First-principles data

## Si on C's site near the interface of nitrided SiO2 on 4H-SiC(11-20), 5.3 Å into the 4H-SiC from interface 2, at a site bonded to 4 Si
TASK results
remark: one site in one model; the same calculation in HSE06 missed its lab check
defect level (+1/0) above EV of 4H-SiC: 0.02 eV